compound  symmetry  theory  result
Ca$_3$Ag$_2$In  P4/mmm  r2SCAN  Ag 4d orbital occupancy per atom 9.9; centre of gravity of the occupied Ag 4d states with respect to the Fermi energy -4.95 eV; In 5s orbital occupancy per atom 1.6; centre of gravity of the occupied In 5s states with respect to the Fermi energy -5.11 eV; In 5p orbital occupancy per atom 2.9; centre of gravity of the occupied In 5p states with respect to the Fermi energy -1.39 eV
Cs$_8$OI$_3$Br$_3$  R$\bar{3}$m  r²SCAN+rVV10  Br 4p orbital occupancy per atom 5.8; barycentre of the filled part of the Br 4p band referenced to the valence band edge E$_v$ -2.82 eV
TiTa$_5$Ir$_2$  P$\bar{4}$m2  r2SCAN  Ti 3d orbital occupancy per atom 2.9; centre of gravity of the occupied Ti 3d states with respect to the Fermi energy -1.68 eV; Ta 5d orbital occupancy per atom 4.0; centre of gravity of the occupied Ta 5d states with respect to the Fermi energy -2.40 eV; Ir 5d orbital occupancy per atom 7.8; centre of gravity of the occupied Ir 5d states with respect to the Fermi energy -3.54 eV
Cs$_2$PuB$_2$O$_7$  C2/c  r²SCAN+U  Cs 5p orbital occupancy per atom 5.9; barycentre of the filled part of the Cs 5p band referenced to the valence band edge E$_v$ -6.54 eV; Pu 6d orbital occupancy per atom 1.6; barycentre of the filled part of the Pu 6d band referenced to the valence band edge E$_v$ -3.73 eV; Pu 5f orbital occupancy per atom 4.7; barycentre of the filled part of the Pu 5f band referenced to the valence band edge E$_v$ -1.77 eV
Cs$_5$AsP$_4$Se$_{12}$  P4$_2$/m  r²SCAN+rVV10  Cs 5p orbital occupancy per atom 6.0; barycentre of the filled part of the Cs 5p band referenced to the valence band edge E$_v$ -8.06 eV; As 4s orbital occupancy per atom 2.0; barycentre of the filled part of the As 4s band referenced to the valence band edge E$_v$ -9.92 eV; As 4p orbital occupancy per atom 2.7; P 3p orbital occupancy per atom 3.0
LaMnAlGe$_2$  I$\bar{4}$m2  r2SCAN  La 5d orbital occupancy per atom 2.3; centre of gravity of the occupied La 5d states with respect to the Fermi energy -2.67 eV; La 4f orbital occupancy per atom 0.2; centre of gravity of the occupied La 4f states with respect to the Fermi energy -1.78 eV; Mn 3d orbital occupancy per atom 5.6; centre of gravity of the occupied Mn 3d states with respect to the Fermi energy -3.18 eV
CuMnSnS4  Imma  r2SCAN  Cu 3d orbital occupancy per atom 9.7; centre of gravity of the occupied Cu 3d states with respect to the Fermi energy -2.22 eV; Mn 3d orbital occupancy per atom 5.2; centre of gravity of the occupied Mn 3d states with respect to the Fermi energy -3.54 eV; Sn 5s orbital occupancy per atom 1.2; centre of gravity of the occupied Sn 5s states with respect to the Fermi energy -8.86 eV
FrCuFeF$_6$  P1  r²SCAN+U  Cu 3d orbital occupancy per atom 9.1; barycentre of the filled part of the Cu 3d band referenced to the valence band edge E$_v$ -2.09 eV; Fe 3d orbital occupancy per atom 5.5; barycentre of the filled part of the Fe 3d band referenced to the valence band edge E$_v$ -6.88 eV; F 2p orbital occupancy per atom 5.7; barycentre of the filled part of the F 2p band referenced to the valence band edge E$_v$ -4.23 eV